First-principles data

| compound | system | theory | remark | ⁵⁵Mn isotropic hyperfine coupling constant [MHz] | dipolar part T of the ⁵⁵Mn hyperfine interaction (A∥ = a_iso + 2T) [MHz] |
|---|---|---|---|---|---|
| GaN | pair made of a Mn dopant on a Ga site and a Zn dopant on a Ga site, charge -1, spin 2, about Cs symmetry, nucleus: Mn with 4 N at 1.89 to 2.01 Å, part of the defect and with the most spin | r²SCAN on HSE06 geometries | transition-metal guests' couplings missed their lab check; the orbital term is left out, and may be large | -74.7 | -19.9 |